crystal  case  functional  remark  result
otherwise H-covered Si(001)-2×1, with one Ge atom just under the site  reaction Cl* + H* → HCl(g) (recombinative desorption) at the two atoms of one dimer (Si-Cl and Si-H), 2.36 nm² cell  ωB97M-V//r²SCAN+rVV10 with a CCSD(T) cluster correction  r2SCAN+rVV10 missed its lab check on barriers; no saddle was found  activation energy 3.04 eV
otherwise clean Si(001)-2×1  reaction GeH2C4H9* → GeH2* + H* + CH2C(CH3)2(g) (β-hydride elimination; the group's β H atom goes to a surface Si atom that is three or more bonds from its site) at the two atoms of one dimer (Si-GeH2C4H9 and Si-H), 2.36 nm² cell  HSE06-D3(BJ)//r²SCAN+rVV10  not checked against measurements; a lower path may exist; the saddle covers only part of the step  activation barrier relative to the start of the reaction pathway 1.10 eV; reverse activation energy from the adsorbed products 0.06 eV; E_a,overall incl. desorption (largest energy increase from any state to a later one) 2.24 eV
methyl-terminated amorphous SiO2 with residual OH (2.8 Si-CH3 and 1.4 OH per nm²), a model of SiOCH  reaction OH* + BuNH2 → C4H10N* + H2O (BuNH2 = butylamine), 1.45 nm² periodic slab model  optB88-vdW//r²SCAN+rVV10  r2SCAN+rVV10 missed its lab check on barriers; one patch of a glass that a learned potential made; the slab may have a lower form  activation energy E_a referenced to the adsorbed state 1.56 eV; TS energy relative to separated reactants 0.32 eV
non-crystalline HfO2 with 6.7 F atoms per square nanometre  ligand transfer F* + In(CH3)3 → CH3* + InF(CH3)2, which hands CH3 to a top Hf atom (originally bonded to 5 F and 1 O), in-plane supercell area: 1.19 nm2  rev-vdW-DF2//r²SCAN+rVV10  r2SCAN+rVV10 missed its lab check on barriers; a higher saddle may lie on the way; a lower path may exist; one patch of a glass that a learned potential made; the barrier may be largely the molecule's release from another site; the surface is metastable, as it has a lower form  activation energy E_a, referenced to the adsorbed state 0.71 eV; TS energy relative to separated reactants -0.13 eV; reverse activation energy from the adsorbed products 0.14 eV